Relaxed structures from a DFT study of these cases:
- a Si vacancy with added 4 H near the interface of Si4O5N2 on Si(001)
- a Si vacancy near the interface of Si4O5N2 on Si(001)

They can include metastable forms and reference structures, such as a clean host or a free molecule. Learned potentials proposed many of the starting structures, and made any amorphous part.

A periodic cell (H10N22O54Si153, charge +3, net moment 1 μB), relaxed in r2SCAN:
239
Lattice="11.5491 0 0 0 11.5491 0 -0.5436 -0.5228 28.8671" pbc="T T T"
O 10.897 7.314 0.178
O 3.299 11.334 0.346
O 0.389 11.356 0.312
Si 10.291 11.432 0.489
Si 2.183 3.553 0.649
Si 9.279 3.858 0.579
O 5.144 6.026 0.596
Si 4.57 7.54 0.649
Si 4.944 11.271 0.625
Si 5.189 3.283 0.822
Si 9.451 7.46 1.014
Si 2.268 7.588 1.01
Si 1.836 11.357 1.124
Si 9.55 1.799 1.815
O 5.569 8.089 1.817
Si 5.466 5.241 2.039
Si 1.781 5.527 2.025
Si 9.534 9.594 1.962
Si 5.49 1.469 2.152
Si 1.824 1.836 2.25
Si 9.364 5.527 2.239
Si 5.534 9.666 2.298
Si 1.805 9.414 2.384
Si 7.587 1.724 3.272
Si 11.34 1.864 3.414
Si 7.38 5.608 3.423
Si 11.394 5.56 3.422
Si 7.612 9.664 3.4
Si 3.638 5.552 3.498
Si 11.322 9.47 3.509
Si 3.693 1.725 3.63
Si 3.675 9.565 3.735
Si 7.495 3.656 4.738
Si 7.496 7.616 4.704
Si 7.584 -0.06 4.829
Si 11.356 7.503 4.804
Si 11.358 11.452 4.79
Si 3.696 3.689 4.919
Si 11.374 3.712 4.863
Si 3.698 7.505 4.869
Si 3.645 11.441 5.054
Si 9.407 7.538 6.126
Si 9.474 -0.1 6.201
Si 1.744 3.688 6.232
Si 5.644 3.676 6.211
Si 9.414 3.708 6.161
Si 1.734 7.54 6.175
Si 5.639 7.559 6.176
Si 5.66 11.429 6.224
Si 1.666 -0.109 6.251
Si 5.647 5.631 7.544
Si 9.424 5.638 7.533
Si 1.72 9.476 7.528
Si 5.622 9.479 7.546
Si 9.452 9.475 7.504
Si 1.732 1.787 7.606
Si 5.626 1.774 7.587
Si 9.459 1.805 7.568
Si 1.75 5.635 7.569
Si 3.686 1.764 8.914
Si 7.537 1.773 8.93
Si 11.372 1.787 8.947
Si 3.703 5.643 8.907
Si 7.536 5.64 8.938
Si 11.36 5.644 8.913
Si 3.657 9.496 8.865
Si 7.544 9.476 8.899
Si 11.365 9.486 8.892
Si -0.157 -0.157 10.29
Si 3.678 -0.161 10.265
Si 7.539 -0.158 10.276
Si -0.163 3.707 10.275
Si 3.694 3.689 10.251
Si 7.52 3.696 10.265
Si -0.161 7.591 10.266
Si 3.671 7.6 10.251
Si 7.534 7.576 10.286
Si 5.598 -0.156 11.623
Si 9.461 -0.16 11.637
Si 9.446 3.649 11.589
Si 1.78 3.677 11.618
Si 5.601 3.711 11.63
Si 9.477 7.603 11.624
Si 5.583 7.656 11.623
Si 1.782 -0.168 11.662
Si 1.76 7.569 11.65
Si 9.489 5.601 12.833
Si 5.515 5.701 12.892
Si 1.764 1.765 13.022
Si 5.609 1.757 12.974
Si 9.437 1.75 13.002
Si 1.762 5.595 12.96
Si 9.458 9.51 13.046
Si 1.832 9.477 13.067
Si 5.652 9.55 13.085
Si 7.529 5.783 14.037
Si -0.199 5.441 14.243
Si -0.188 1.684 14.367
Si 7.506 1.738 14.369
Si 3.714 1.812 14.366
Si 3.648 5.701 14.37
Si -0.139 9.437 14.357
Si 3.759 9.501 14.495
Si 7.583 9.639 14.506
Si 7.355 3.87 15.283
Si -0.15 7.388 15.477
Si 7.586 7.559 15.579
Si 3.714 3.758 15.731
Si -0.19 -0.226 15.795
Si 3.771 -0.057 15.799
Si 11.223 3.561 15.772
Si 3.891 7.554 15.856
Si 7.644 0.005 16.043
H 1.056 7.229 16.308
Si 9.067 3.872 16.77
Si 5.684 4.459 16.831
Si 9.518 7.093 16.768
H 2.793 7.56 16.848
Si 5.866 6.812 16.934
Si 1.762 0.103 17.012
H 1.735 1.745 16.998
Si 1.737 3.425 16.967
Si 5.611 0.003 17.298
N 9.339 5.44 17.434
Si 9.686 -0.017 17.477
O 8.339 2.772 17.806
O 5.376 10.139 18.173
N 5.679 1.37 18.439
O 6.091 3.977 18.381
N 9.87 7.66 18.432
H 0.044 7.877 18.4
O 1.035 7.953 18.441
O 10.277 1.14 18.528
O 6.317 6.99 18.507
O 9.493 10.255 18.47
Si 6.938 2.611 18.634
O 1.951 3.677 18.565
Si 9.729 6.021 18.966
Si 1.869 0.032 19.408
O 3.348 8.735 19.443
Si 9.392 8.966 19.437
O -0.354 5.517 19.488
Si 4.436 9.974 19.5
N 3.584 -0.064 19.594
Si 1.762 8.582 19.695
Si 4.583 1.345 19.809
Si 7.149 7.055 19.894
Si 10.852 1.371 20.043
N 1.045 1.518 19.976
N 7.818 8.657 20.018
O 7.443 2.306 20.129
Si 1.956 3.022 20.07
N 8.513 5.93 20.131
N 1.207 10.136 20.171
N 3.512 2.534 20.592
O 7.545 -0.324 20.794
O 10.417 9.067 20.755
O 5.391 9.662 20.762
O 10.549 0.063 20.937
O 10.169 2.577 20.891
Si 0.378 5.579 20.907
H 6.15 6.817 20.934
O 1.463 7.142 20.87
O 1.355 4.279 21.012
Si 6.996 9.728 21.064
Si -0.145 10.288 21.246
Si 7.077 1.168 21.25
N 5.395 1.163 21.358
H 1.966 7.216 21.702
Si 8.974 5.64 21.76
H 2.932 0.514 22.085
Si 3.91 1.606 22.103
N 10.726 5.841 22.077
O 8.591 4.15 22.237
Si 9.264 2.682 22.276
O 8.047 1.617 22.459
O 8.074 6.71 22.554
O 7.276 9.265 22.597
O 0.476 10.429 22.729
Si 7.197 7.819 23.336
O 5.611 7.425 23.37
O 10.209 2.472 23.556
O 3.957 2.053 23.661
Si 10.934 6.154 23.781
H 1.016 4.535 23.909
O 10.816 7.744 24.082
Si 0.99 10.933 24.221
N 0.855 5.45 24.318
O 3.202 8.102 24.32
O 2.508 -0.048 24.372
H 7.054 4.369 24.365
O 9.605 5.533 24.469
O 0.062 0.606 24.697
Si 4.686 7.521 24.7
Si 3.576 1.051 24.936
N 7.817 7.757 24.928
Si 10.469 1.706 24.963
N 0.862 9.506 25.141
N 7.076 4.967 25.178
Si 8.35 6.092 25.344
O 4.905 0.28 25.434
O 4.567 6.041 25.387
Si 10.89 8.774 25.356
O 9.775 9.937 25.409
Si 2.184 8.526 25.546
O 9.181 0.946 25.581
N 5.361 8.634 25.821
O 10.95 2.845 25.987
Si 1.338 5.565 25.992
Si 7.043 8.845 26.045
N 7.262 10.565 26.025
O 3.009 1.966 26.139
Si 5.703 5.159 26.18
O 1.786 7.098 26.198
Si 8.888 11.037 26.23
O 2.461 4.484 26.418
O 2.95 9.403 26.65
Si 5.928 -0.068 26.663
O 10.854 7.935 26.729
N 5.079 3.682 26.802
Si 3.389 3.296 27.023
N -0.007 5.282 27.032
N 8.85 6.168 26.96
Si 4.441 9.116 27.176
O 6.489 1.311 27.306
Si -0.412 3.645 27.372
O 6.27 6.053 27.423
Si 10.439 6.533 27.443
O 7.434 8.396 27.562
O 9.235 11.034 27.819
Si 6.074 2.765 27.926
N 5.091 10.55 27.889
Si 7.602 6.81 27.963
O 0.714 2.836 28.192
O 4.348 7.898 28.215
O 9.89 3.629 28.363
O 7.424 3.465 28.476
H 1.202 7.317 28.524
N 3.18 2.982 28.74

A periodic cell (H10N22O54Si153, charge +2), relaxed in HSE06:
239
Lattice="11.5491 0 0 0 11.5491 0 -0.5436 -0.5228 28.8671" pbc="T T T"
O 10.915 7.295 0.167
O 0.393 11.348 0.311
O 3.306 11.318 0.332
Si 10.303 11.421 0.505
Si 2.201 3.557 0.645
Si 9.299 3.84 0.588
O 5.164 6.028 0.603
Si 4.944 11.247 0.628
Si 4.579 7.533 0.668
Si 5.197 3.292 0.826
Si 9.47 7.446 1
Si 2.278 7.578 1.025
Si 1.847 11.346 1.12
Si 9.566 1.785 1.821
O 5.554 8.07 1.856
Si 5.471 5.238 2.044
Si 1.793 5.516 2.022
Si 9.552 9.578 1.958
Si 5.485 1.458 2.129
Si 1.842 1.824 2.224
Si 9.369 5.518 2.236
Si 5.531 9.661 2.292
Si 1.816 9.417 2.377
Si 7.584 1.714 3.258
Si 11.359 1.854 3.41
Si 7.385 5.602 3.425
Si 11.402 5.551 3.42
Si 7.618 9.649 3.385
Si 3.644 5.554 3.502
Si 11.336 9.448 3.509
Si 3.699 1.719 3.623
Si 3.684 9.561 3.736
Si 7.497 3.64 4.727
Si 7.496 7.608 4.699
Si 7.583 -0.072 4.812
Si 11.356 7.489 4.801
Si 11.363 11.44 4.774
Si 3.7 3.68 4.906
Si 11.379 3.698 4.852
Si 3.695 7.505 4.863
Si 3.64 11.443 5.044
Si 9.415 3.692 6.15
Si 9.407 7.52 6.121
Si 1.748 3.676 6.224
Si 5.644 3.663 6.204
Si 1.734 7.524 6.173
Si 5.637 7.546 6.17
Si 1.666 11.425 6.242
Si 5.657 11.414 6.209
Si 9.477 11.433 6.183
Si 5.648 5.618 7.536
Si 9.418 5.621 7.525
Si 1.711 9.462 7.518
Si 5.615 9.467 7.535
Si 9.446 9.462 7.491
Si 1.725 1.772 7.595
Si 5.623 1.756 7.574
Si 9.455 1.786 7.553
Si 1.746 5.62 7.563
Si 3.68 1.744 8.901
Si 7.534 1.749 8.916
Si 11.367 1.769 8.936
Si 3.699 5.625 8.898
Si 7.532 5.62 8.931
Si 11.354 5.623 8.905
Si 3.649 9.482 8.852
Si 7.539 9.461 8.885
Si 11.359 9.471 8.881
Si 3.688 3.669 10.239
Si 7.513 3.67 10.249
Si 3.662 7.585 10.238
Si -0.169 -0.175 10.281
Si 3.665 -0.179 10.257
Si 7.531 -0.181 10.268
Si -0.174 3.687 10.265
Si -0.173 7.576 10.252
Si 7.527 7.562 10.274
Si 5.587 -0.179 11.61
Si 9.453 -0.182 11.631
Si 9.434 3.619 11.573
Si 1.771 3.653 11.605
Si 5.596 3.678 11.613
Si 1.748 7.551 11.634
Si 5.574 7.641 11.607
Si 9.468 7.587 11.611
Si 1.768 -0.186 11.656
Si 9.472 5.578 12.803
Si 1.75 5.577 12.94
Si 5.508 5.676 12.858
Si 1.749 1.747 13.016
Si 5.596 1.729 12.964
Si 9.423 1.728 12.995
Si 9.448 9.487 13.043
Si 1.819 9.454 13.057
Si 5.636 9.53 13.077
Si 7.516 5.76 14.008
Si -0.222 5.397 14.211
Si 3.648 5.662 14.334
Si -0.205 1.663 14.361
Si 7.492 1.713 14.358
Si 3.702 1.778 14.354
Si -0.147 9.428 14.36
Si 3.74 9.488 14.489
Si 7.57 9.641 14.494
Si 7.333 3.852 15.258
Si -0.197 7.348 15.438
Si 7.538 7.549 15.539
Si 3.699 3.73 15.7
Si -0.201 -0.237 15.797
Si 3.743 -0.079 15.803
Si 11.201 3.542 15.763
Si 3.91 7.513 15.808
Si 7.621 -0.006 16.046
H 1 7.066 16.266
Si 9.455 7.037 16.702
Si 9.036 3.853 16.75
Si 5.662 4.432 16.805
H 2.819 7.423 16.808
Si 1.726 3.387 16.945
Si 5.862 6.777 16.929
Si 1.739 0.079 17.038
H 1.717 1.718 16.973
Si 5.58 -0.013 17.303
N 9.287 5.435 17.429
Si 9.672 -0.02 17.473
H 1.449 7.822 17.616
O 8.307 2.752 17.776
O 5.35 10.132 18.178
H 10.925 7.893 18.31
O 1.013 8.365 18.285
N 5.648 1.362 18.424
O 6.067 3.956 18.35
N 9.911 7.669 18.421
O 9.476 10.231 18.444
O 10.262 1.121 18.529
O 1.963 3.649 18.526
O 6.346 6.969 18.485
Si 6.909 2.591 18.611
Si 9.73 5.963 18.962
Si 1.85 0.015 19.444
O 11.179 5.478 19.441
O 3.345 8.724 19.457
Si 9.358 9.008 19.479
Si 4.407 9.964 19.508
N 3.567 -0.066 19.589
Si 1.752 8.528 19.742
Si 4.557 1.344 19.803
Si 7.138 7.042 19.898
Si 10.853 1.362 20.043
N 1.038 1.529 19.969
N 7.791 8.658 20.002
O 7.426 2.297 20.098
Si 1.942 3.058 20.064
N 8.526 5.959 20.12
N 1.215 10.12 20.215
N 3.497 2.537 20.582
O 1.358 7.163 20.603
O 7.535 -0.318 20.801
Si 0.473 5.751 20.816
O 10.391 9.091 20.756
O 5.381 9.675 20.76
O 10.558 0.051 20.925
O 10.155 2.552 20.886
O 1.372 4.356 20.936
H 6.124 6.801 20.921
Si 6.975 9.737 21.066
Si 7.062 1.181 21.239
N 5.381 1.171 21.339
Si -0.132 10.287 21.27
Si 9.041 5.679 21.758
N 10.78 5.918 22.02
H 2.924 0.522 22.079
Si 3.901 1.616 22.094
O 8.648 4.181 22.204
Si 9.268 2.693 22.273
O 8.018 1.663 22.44
O 8.082 6.737 22.506
O 7.277 9.267 22.583
O 0.443 10.451 22.761
Si 7.207 7.82 23.326
O 5.627 7.43 23.363
O 10.188 2.442 23.559
O 3.974 2.049 23.651
Si 10.979 6.193 23.734
H 1.15 4.637 23.807
O 10.837 7.77 24.091
Si 0.996 10.941 24.243
H 7.085 4.377 24.342
N 0.86 5.462 24.314
O 3.231 8.101 24.342
O 2.51 -0.027 24.362
O 9.622 5.574 24.392
O 0.072 0.613 24.725
Si 4.705 7.513 24.699
Si 3.594 1.054 24.932
N 7.833 7.76 24.909
Si 10.464 1.699 24.976
N 7.116 4.967 25.159
N 0.89 9.512 25.158
Si 8.386 6.1 25.312
O 4.911 0.264 25.426
O 4.612 6.028 25.371
Si 10.919 8.778 25.372
O 9.794 9.93 25.444
O 9.185 0.928 25.59
Si 2.207 8.514 25.554
N 5.382 8.616 25.829
O 10.925 2.842 25.998
Si 1.354 5.557 25.976
Si 7.059 8.838 26.04
N 7.27 10.556 26.028
O 3.045 1.977 26.13
Si 5.744 5.15 26.168
O 1.802 7.088 26.201
Si 8.895 11.026 26.253
O 2.485 4.483 26.392
Si 5.927 -0.083 26.664
O 10.892 7.932 26.737
O 2.973 9.377 26.666
N 5.109 3.683 26.797
N 8.89 6.169 26.925
Si 3.414 3.307 27.02
N 0.014 5.272 27.019
Si 4.464 9.096 27.189
O 6.473 1.3 27.302
Si -0.401 3.642 27.377
O 6.314 6.037 27.41
Si 10.471 6.526 27.434
O 7.47 8.381 27.545
O 9.228 11.032 27.84
Si 6.085 2.756 27.931
Si 7.644 6.797 27.938
N 5.104 10.534 27.89
O 0.732 2.84 28.186
O 4.382 7.89 28.239
O 9.915 3.637 28.385
O 7.452 3.422 28.474
H 1.22 7.289 28.534
N 3.197 2.999 28.728

A periodic cell (H10N22O54Si153), relaxed in HSE06:
239
Lattice="11.5491 0 0 0 11.5491 0 -0.5436 -0.5228 28.8671" pbc="T T T"
O 10.908 7.287 0.163
O 0.388 11.35 0.318
O 3.3 11.318 0.337
Si 10.296 11.416 0.513
Si 2.198 3.559 0.649
Si 9.296 3.836 0.59
O 5.153 6.027 0.61
Si 4.94 11.244 0.63
Si 4.572 7.534 0.674
Si 5.191 3.291 0.829
Si 9.465 7.444 0.998
Si 2.272 7.583 1.032
Si 1.842 11.349 1.128
Si 9.562 1.785 1.827
O 5.548 8.071 1.861
Si 1.79 5.519 2.028
Si 9.549 9.575 1.966
Si 5.481 1.457 2.131
Si 5.465 5.238 2.05
Si 1.838 1.829 2.23
Si 9.366 5.519 2.236
Si 5.527 9.662 2.299
Si 1.813 9.421 2.386
Si 7.579 1.718 3.265
Si 11.356 1.859 3.416
Si 7.383 5.606 3.429
Si 11.398 5.557 3.426
Si 7.614 9.652 3.393
Si 3.64 5.56 3.509
Si 11.333 9.453 3.519
Si 3.696 1.724 3.629
Si 3.682 9.566 3.746
Si 7.493 3.647 4.735
Si 7.494 7.612 4.708
Si 7.58 -0.066 4.819
Si 11.352 7.494 4.812
Si 11.362 11.448 4.784
Si 3.696 3.686 4.912
Si 11.377 3.704 4.858
Si 3.692 7.511 4.874
Si 3.638 11.45 5.052
Si 9.404 7.53 6.134
Si 9.475 -0.104 6.191
Si 1.745 3.685 6.233
Si 5.639 3.674 6.21
Si 9.413 3.702 6.157
Si 1.732 7.532 6.185
Si 5.634 7.555 6.182
Si 5.655 11.426 6.218
Si 1.665 -0.114 6.253
Si 5.644 5.626 7.547
Si 9.417 5.628 7.537
Si 1.709 9.473 7.53
Si 5.613 9.48 7.545
Si 9.444 9.476 7.502
Si 1.723 1.784 7.606
Si 5.62 1.771 7.583
Si 9.455 1.798 7.564
Si 1.744 5.628 7.575
Si 3.678 1.759 8.914
Si 7.531 1.772 8.923
Si 11.367 1.784 8.949
Si 3.697 5.634 8.912
Si 7.53 5.629 8.941
Si 11.353 5.633 8.92
Si 3.648 9.496 8.865
Si 7.536 9.484 8.896
Si 11.357 9.486 8.894
Si 3.66 7.598 10.249
Si -0.17 -0.158 10.295
Si 3.662 -0.164 10.27
Si 7.521 -0.151 10.278
Si -0.171 3.699 10.286
Si 3.686 3.681 10.258
Si 7.515 3.685 10.27
Si -0.173 7.589 10.263
Si 7.529 7.578 10.271
Si 5.58 -0.148 11.63
Si 9.443 -0.145 11.635
Si 9.438 3.64 11.598
Si 1.772 3.666 11.632
Si 5.596 3.695 11.632
Si 1.747 7.565 11.648
Si 9.462 7.603 11.615
Si 5.582 7.66 11.604
Si 1.768 -0.168 11.672
Si 9.491 5.604 12.823
Si 5.522 5.703 12.861
Si 9.438 1.749 13.026
Si 1.747 1.758 13.045
Si 5.571 1.755 13.001
Si 1.756 5.596 12.962
Si 9.427 9.517 13.023
Si 1.809 9.469 13.068
Si 5.634 9.545 13.076
Si 7.527 5.772 14.018
Si -0.212 5.417 14.244
Si 3.675 5.691 14.335
Si -0.187 9.447 14.333
Si -0.195 1.676 14.409
Si 7.488 1.722 14.366
Si 3.681 1.806 14.414
Si 3.749 9.499 14.488
Si 7.563 9.634 14.498
Si 7.345 3.86 15.267
Si -0.178 7.397 15.43
Si 7.584 7.545 15.558
Si 3.643 3.785 15.723
Si -0.187 -0.254 15.797
Si 3.717 -0.088 15.814
Si -0.28 3.557 15.803
Si 3.896 7.539 15.823
Si 7.62 -0.008 16.048
H 1.069 7.357 16.206
Si 9.073 3.859 16.738
Si 5.647 4.442 16.78
Si 9.512 7.08 16.759
H 2.784 7.532 16.797
Si 5.867 6.79 16.913
H 1.688 1.626 17.022
Si 1.708 4.117 17.04
Si 1.728 0.128 17.054
H 1.598 5.586 17.221
Si 5.567 -0.026 17.295
N 9.313 5.431 17.406
Si 9.685 -0.04 17.47
O 8.307 2.757 17.762
O 5.343 10.116 18.17
O 6.053 3.946 18.327
H 0.147 7.962 18.258
O 1.092 8.197 18.27
N 5.65 1.345 18.426
N 9.85 7.636 18.412
O 9.477 10.221 18.439
O 10.256 1.103 18.538
O 2.017 3.528 18.537
O 6.334 6.964 18.481
Si 6.907 2.591 18.593
Si 9.726 5.996 18.943
Si 1.841 -0.038 19.423
Si 9.398 8.943 19.422
O 11.146 5.432 19.462
O 3.34 8.697 19.462
Si 4.399 9.935 19.5
N 3.566 -0.093 19.599
Si 1.74 8.462 19.719
Si 4.55 1.316 19.798
Si 7.157 7.046 19.872
Si 10.859 1.321 20.049
N 1.036 1.473 20.011
N 7.814 8.65 19.998
O 7.417 2.296 20.09
Si 1.933 3.004 20.059
N 8.512 5.926 20.118
N 1.227 10.072 20.226
N 3.49 2.498 20.606
O 1.358 7.117 20.648
O 10.393 9.05 20.749
O 5.393 9.655 20.747
O 7.541 -0.329 20.799
Si 0.467 5.71 20.807
O 10.549 0.011 20.933
O 10.152 2.513 20.895
O 1.355 4.308 20.945
H 6.152 6.816 20.911
Si 6.99 9.719 21.04
Si 7.059 1.168 21.22
Si -0.132 10.242 21.247
N 5.385 1.146 21.341
Si 9.032 5.646 21.732
N 10.769 5.881 22.027
H 2.95 0.464 22.104
Si 3.901 1.579 22.086
O 8.647 4.156 22.224
Si 9.261 2.666 22.264
O 8.007 1.644 22.436
O 8.091 6.687 22.544
O 7.274 9.244 22.574
O 0.425 10.419 22.762
Si 7.21 7.8 23.306
O 5.626 7.409 23.371
O 10.172 2.417 23.567
O 3.964 2.026 23.651
H 1.269 4.743 23.739
Si 10.967 6.17 23.721
O 10.813 7.751 24.088
Si 0.982 10.915 24.224
H 7.076 4.381 24.337
N 0.856 5.459 24.32
O 2.496 -0.051 24.381
O 9.641 5.549 24.44
O 3.224 8.082 24.352
O 0.062 0.583 24.734
Si 4.703 7.502 24.697
Si 3.582 1.037 24.924
N 7.823 7.749 24.907
Si 10.46 1.677 24.972
N 7.114 4.954 25.166
N 0.881 9.49 25.159
Si 8.384 6.093 25.308
O 4.9 0.249 25.433
O 4.607 6.02 25.381
Si 10.909 8.757 25.362
O 9.785 9.91 25.456
O 9.182 0.914 25.607
Si 2.198 8.498 25.559
N 5.374 8.608 25.83
O 10.926 2.813 26.005
Si 1.347 5.547 25.973
Si 7.053 8.826 26.032
N 7.263 10.547 26.034
O 3.045 1.962 26.135
Si 5.743 5.142 26.17
O 1.807 7.073 26.224
Si 8.89 11.012 26.259
O 2.479 4.471 26.395
Si 5.919 -0.092 26.663
O 10.887 7.915 26.734
O 2.964 9.366 26.671
N 5.105 3.674 26.8
N 8.876 6.162 26.931
Si 3.409 3.295 27.016
N 0.005 5.259 27.017
Si 4.457 9.089 27.188
O 6.462 1.29 27.308
Si -0.407 3.629 27.371
O 6.305 6.024 27.421
Si 10.46 6.513 27.429
O 7.457 8.374 27.543
O 9.217 11.016 27.85
Si 6.077 2.748 27.933
Si 7.635 6.793 27.938
N 5.097 10.526 27.894
O 0.725 2.837 28.195
O 4.378 7.886 28.244
O 9.908 3.628 28.381
O 7.445 3.411 28.478
H 1.212 7.296 28.542
N 3.192 2.996 28.73

A periodic cell (H10N22O54Si153, charge +1, net moment 1 μB), relaxed in HSE06:
239
Lattice="11.5491 0 0 0 11.5491 0 -0.5436 -0.5228 28.8671" pbc="T T T"
O 10.909 7.293 0.165
O 0.39 11.349 0.309
O 3.302 11.318 0.329
Si 10.299 11.421 0.504
Si 2.198 3.558 0.639
Si 9.296 3.84 0.588
O 5.158 6.028 0.602
Si 4.941 11.247 0.626
Si 4.575 7.534 0.667
Si 5.194 3.292 0.824
Si 9.466 7.447 0.999
Si 2.274 7.581 1.025
Si 1.844 11.347 1.119
Si 9.563 1.786 1.821
O 5.552 8.072 1.853
Si 5.467 5.238 2.043
Si 1.79 5.517 2.019
Si 9.549 9.579 1.959
Si 5.483 1.458 2.126
Si 1.839 1.827 2.221
Si 9.365 5.52 2.235
Si 5.529 9.662 2.292
Si 1.814 9.42 2.378
Si 7.58 1.716 3.258
Si 11.358 1.856 3.408
Si 7.381 5.604 3.425
Si 11.4 5.554 3.419
Si 7.615 9.651 3.387
Si 3.64 5.557 3.501
Si 11.334 9.451 3.511
Si 3.696 1.722 3.62
Si 3.682 9.563 3.737
Si 7.494 3.643 4.728
Si 7.494 7.61 4.701
Si 7.58 -0.068 4.813
Si 11.354 7.491 4.802
Si 11.362 11.444 4.776
Si 3.697 3.682 4.904
Si 11.378 3.7 4.85
Si 3.693 7.508 4.865
Si 3.638 11.447 5.043
Si 9.414 3.695 6.149
Si 9.406 7.524 6.123
Si 9.476 -0.11 6.184
Si 1.746 3.679 6.224
Si 5.639 3.667 6.202
Si 1.733 7.527 6.175
Si 5.635 7.55 6.173
Si 1.665 11.43 6.244
Si 5.654 11.421 6.21
Si 5.645 5.62 7.537
Si 9.418 5.622 7.526
Si 1.71 9.467 7.52
Si 5.612 9.474 7.535
Si 9.446 9.468 7.492
Si 1.724 1.778 7.598
Si 5.62 1.764 7.576
Si 9.455 1.792 7.556
Si 1.745 5.622 7.565
Si 3.678 1.751 8.908
Si 7.532 1.761 8.916
Si 11.366 1.776 8.941
Si 3.698 5.628 8.902
Si 7.531 5.618 8.929
Si 11.354 5.626 8.908
Si 3.648 9.489 8.855
Si 7.537 9.471 8.883
Si 11.358 9.478 8.884
Si 3.687 3.675 10.249
Si 3.659 7.59 10.239
Si -0.168 -0.168 10.286
Si 3.662 -0.173 10.262
Si 7.527 -0.167 10.265
Si -0.171 3.692 10.275
Si 7.515 3.675 10.261
Si -0.172 7.582 10.252
Si 7.526 7.564 10.259
Si 5.587 -0.169 11.612
Si 9.447 -0.167 11.627
Si 9.438 3.625 11.589
Si 1.772 3.662 11.619
Si 5.596 3.681 11.624
Si 1.746 7.561 11.638
Si 5.58 7.641 11.595
Si 9.46 7.589 11.598
Si 1.768 -0.177 11.666
Si 9.48 5.593 12.809
Si 1.752 5.591 12.949
Si 5.509 5.688 12.859
Si 5.585 1.731 12.98
Si 9.44 1.73 13.012
Si 1.754 1.755 13.031
Si 9.433 9.492 13.017
Si 1.813 9.461 13.066
Si 5.637 9.527 13.061
Si 7.519 5.766 14.009
Si -0.219 5.42 14.225
Si 3.657 5.687 14.337
Si -0.181 9.447 14.337
Si -0.19 1.683 14.389
Si 7.494 1.715 14.357
Si 3.697 1.8 14.386
Si 3.755 9.5 14.48
Si 7.566 9.635 14.483
Si 7.334 3.856 15.257
Si -0.19 7.381 15.433
Si 7.537 7.549 15.547
Si 3.665 3.77 15.706
Si -0.169 -0.244 15.797
Si 3.728 -0.084 15.808
Si 11.24 3.576 15.775
Si 3.886 7.537 15.816
Si 7.624 -0.014 16.039
H 0.996 7.206 16.292
Si 9.054 3.849 16.73
Si 9.466 7.036 16.697
Si 5.649 4.433 16.789
H 2.774 7.473 16.789
Si 5.843 6.78 16.919
H 1.763 1.79 16.988
Si 1.739 3.314 16.983
Si 1.767 11.204 17.054
Si 5.575 -0.028 17.29
N 9.292 5.431 17.421
Si 9.69 -0.036 17.453
H 1.268 8.768 17.667
O 8.31 2.751 17.758
O 5.358 10.117 18.175
O 6.064 3.948 18.335
H 10.957 7.829 18.331
N 5.655 1.349 18.414
N 9.928 7.648 18.425
O 1.042 8.126 18.363
O 9.507 10.211 18.43
O 10.245 1.109 18.521
O 6.339 6.963 18.48
Si 6.91 2.586 18.591
O 1.968 3.716 18.56
Si 9.733 5.946 18.957
Si 1.855 -0.03 19.402
O 11.169 5.451 19.463
O 3.36 8.701 19.489
Si 9.381 8.993 19.469
Si 4.412 9.949 19.503
N 3.575 -0.082 19.585
Si 4.558 1.33 19.788
Si 1.772 8.473 19.788
N 1.051 1.504 19.931
Si 7.141 7.038 19.88
Si 10.871 1.344 20.019
Si 1.944 3.046 20.048
N 7.808 8.648 19.987
O 7.429 2.293 20.082
N 8.522 5.947 20.115
N 1.242 10.082 20.242
N 3.498 2.52 20.579
O 1.366 7.124 20.666
O 7.548 -0.327 20.788
Si 0.474 5.712 20.83
O 10.394 9.078 20.762
O 5.397 9.665 20.754
O 10.578 0.035 20.908
O 10.171 2.531 20.877
H 6.138 6.81 20.917
O 1.357 4.314 20.976
Si 6.99 9.727 21.047
Si 7.067 1.173 21.216
N 5.389 1.159 21.328
Si -0.117 10.271 21.263
Si 9.038 5.66 21.746
N 10.771 5.898 22.029
H 2.939 0.497 22.08
Si 3.905 1.599 22.077
O 8.654 4.16 22.199
Si 9.278 2.673 22.253
O 8.026 1.646 22.422
O 8.081 6.705 22.521
O 7.291 9.25 22.568
O 0.426 10.449 22.771
Si 7.211 7.809 23.314
O 5.627 7.428 23.362
O 3.975 2.038 23.639
O 10.189 2.425 23.552
Si 10.971 6.181 23.731
H 1.2 4.678 23.776
O 10.826 7.76 24.093
Si 0.99 10.936 24.241
H 7.083 4.375 24.342
N 0.858 5.461 24.316
O 3.227 8.095 24.343
O 2.506 -0.034 24.366
O 9.628 5.56 24.414
O 0.073 0.606 24.745
Si 4.705 7.511 24.695
Si 3.592 1.05 24.919
N 7.829 7.756 24.905
Si 10.461 1.693 24.971
N 7.114 4.962 25.161
N 0.887 9.505 25.159
Si 8.384 6.097 25.311
O 4.908 0.26 25.424
O 4.611 6.027 25.37
Si 10.915 8.771 25.369
O 9.79 9.923 25.446
O 9.181 0.924 25.588
Si 2.204 8.51 25.554
N 5.379 8.615 25.826
O 10.911 2.839 25.997
Si 1.351 5.555 25.973
Si 7.057 8.834 26.033
N 7.267 10.554 26.026
O 3.047 1.976 26.121
Si 5.743 5.149 26.167
O 1.803 7.084 26.208
Si 8.893 11.023 26.251
O 2.483 4.482 26.392
Si 5.923 -0.085 26.66
O 10.889 7.929 26.738
O 2.97 9.374 26.664
N 5.107 3.681 26.796
N 8.884 6.169 26.927
Si 3.412 3.303 27.014
N 0.01 5.27 27.017
Si 4.461 9.095 27.186
O 6.468 1.297 27.3
Si -0.407 3.64 27.372
O 6.31 6.035 27.411
Si 10.466 6.524 27.432
O 7.465 8.38 27.541
O 9.223 11.03 27.839
Si 6.082 2.754 27.929
Si 7.639 6.798 27.937
N 5.102 10.533 27.888
O 0.729 2.839 28.179
O 4.38 7.889 28.237
O 9.915 3.638 28.387
O 7.451 3.418 28.47
H 1.217 7.295 28.534
N 3.194 2.996 28.723
